| compound | functional | remark | result |
|---|---|---|---|
| ZrO2-Al2O3-Bi2O3 glass (molar ratio 60.1:21.7:18.2) | r2SCAN+rVV10 | a learned potential made the glass | mass density ρm 5.939 g cm⁻³; Young modulus 101 GPa; avg. CN of cations 5.62; avg. bond length 2.105 Å; formation energy per atom -2.95 eV atom⁻¹ |
| TiO2-SiO2-HfO2-Al2O3 glass (molar ratio 51.8:31.1:13.5:3.6) | r2SCAN with HSE06's shift | a learned potential made the glass | calculated Tauc gap energy ET 4.24 eV; optical constant n at 633 nm 1.981 |
| ZrO2-Al2O3-SiO2-HfO2 glass (molar ratio 70.8:12.4:9:7.9) | r2SCAN+rVV10 | a learned potential made the glass | mass density ρm 5.126 g cm⁻³; Young modulus 136 GPa; avg. CN of cations 5.94; avg. bond length 2.053 Å; formation energy per atom -3.51 eV atom⁻¹ |
| Al2O3-ZrO2-HfO2 glass (molar ratio 49.3:37.3:13.4) | r2SCAN+rVV10 | a learned potential made the glass | mass density ρm 4.632 g cm⁻³; Young modulus 149 GPa; avg. CN of cations 5.29; avg. bond length 1.945 Å; formation energy per atom -3.40 eV atom⁻¹ |
| B0.46C0.15N0.1H0.29 glass (1.851 g/cm3) | r2SCAN+rVV10 | a learned potential made the glass | Young modulus 143 GPa; mean coordination number ⟨r⟩ 4.31; avg. bond length 1.656 Å; formation energy per atom -0.120 eV atom⁻¹; p 2.0 GPa |
| ZrO2-Al2O3 glass (molar ratio 82.4:17.6) | DFT-r2SCAN | a learned potential made the glass | static dielectric constant ε0 18.2 |
| Te38As24Se23Ge15 glass | DFT-r2SCAN | a learned potential made the glass | static dielectric constant ε0 16.9 |
| Ta2O5-SiO2-TiO2 glass (molar ratio 33.3:57.3:9.3) | DFT-r2SCAN | a learned potential made the glass | static dielectric constant ε0 10.2 |